We ran r2SCAN meta-GGA on Ru<sub>Si</sub> in zinc-blende SiGe (1 in 16) (remark: doubtful) and found that its mean distance from the doped site to its 4 nearest neighbours is 2.380 Å.
We ran optPBE-vdW on Te<sub>Ag</sub> in AgC<sub>2</sub>N<sub>3</sub> (silver dicyanamide) (space group Pnma) (1 in 8) (remark: doubtful) and found that its net spin moment of the cell is 1.001 μB.
When Mg<sub>Sn</sub> in pyrite-type tin dioxide (1 in 16) is calculated with DFT (PBEsol), the substitution energy is 1.75 eV.
We ran DFT (PBEsol) on the (110) surface plane of Ta<sub>2</sub>NbMo<sub>3</sub> (space group P4/mmm) (6.8 Å film) and found that its surface energy is 3.03 J/m².